First-principles data

ZnCaBaS3 (Cmcm), neutral interstitial Ca (Ca_{i}), 36-atom cell, μi = μi(pure element)
functional: r2SCAN+D3(BJ)-ATM
E_form: 1.81 eV

Zn6S2Se3Te (P-4m2), neutral S vacancy defect (Vac_{S}), 24-atom cell, μi = μi(pure element)
functional: PET-OMAD-S+D3(BJ) (machine-learned potential)
E_form: 3.70 eV

GeBiTe3 (P-1), neutral Te vacancy defect (Vac_{Te}) (3-fold site), 30-atom cell, μi = μi(pure element)
functional: SevenNet-0 (machine-learned potential)
remark: doubtful: it includes the strain energy of another functional's geometry
E_form: 0.62 eV

CaCuAs (P-6m2), neutral As vacancy, 24-atom cell, from the pure elements
functional: MACE-MPA-0 (machine-learned potential)
E_form: 3.42 eV

In2CdGeO6 (R3), neutral In-on-Ge antisite defect (In_{Ge}), 40-atom cell, μi = μi(pure element)
functional: HSE06
remark: doubtful: it includes the strain energy of another functional's geometry
E_form: 3.22 eV

AlIrF6 (R-3), neutral F vacancy defect (Vac_{F}), 32-atom cell, μi = μi(pure element)
functional: HSE06
E_form: 4.73 eV

Zn3HgS2Se2 (P3m1), neutral S vacancy defect (Vac_{S}) (site 2 of 4), 48-atom cell, μi = μi(pure element)
functional: PBEsol
E_form: 1.39 eV

SnLa6O12 (R-3), neutral O vacancy defect (Vac_{O}) (next to 1 Sn), 38-atom cell, μi = μi(pure element)
functional: N12
remark: doubtful: it includes the strain energy of another functional's geometry
E_form: -0.55 eV

WMnGa2O8 (Cmmm), neutral O vacancy defect (Vac_{O}) (next to 2 Ga and 1 W), 24-atom cell, μi = μi(pure element)
functional: N12
remark: doubtful: it includes the strain energy of another functional's geometry
E_form: 3.97 eV

LaBiO3 (P21/c), neutral Bi vacancy, 40-atom cell, from the pure elements
functional: r2SCAN
E_form: 3.05 eV

Al5AgTi4 (P4/mmm), neutral Ti vacancy defect (Vac_{Ti}) (site 2 of 2), 40-atom cell, μi = μi(pure element)
functional: PET-OMAD-S (machine-learned potential)
E_form: 2.00 eV

Co2RhFe3 (P4/mmm), neutral Rh vacancy defect (Vac_{Rh}), 24-atom cell, μi = μi(pure element)
functional: PBEsol
E_form: 1.76 eV

Al4Au8Ca (C2/m), neutral interstitial Al (Al_{i}), 26-atom cell, μi = μi(pure element)
functional: r2SCAN+SOC
E_form: 0.53 eV

SnGeSSe (Pm), neutral Sn vacancy defect (Vac_{Sn}) (site 3 of 4), 32-atom cell, μi = μi(pure element)
functional: PET-OMat-S (machine-learned potential)
remark: doubtful: it includes the strain energy of another functional's geometry
E_form: 1.68 eV

CsClF2 (R-3m), neutral Cl vacancy defect (Vac_{Cl}), 32-atom cell, μi = μi(pure element)
functional: WC
remark: doubtful: it includes the strain energy of another functional's geometry
E_form: 2.00 eV

Heusler HfNi2Al (Fm-3m), neutral Al vacancy, 32-atom cell, from the pure elements
functional: r2SCAN
E_form: 3.32 eV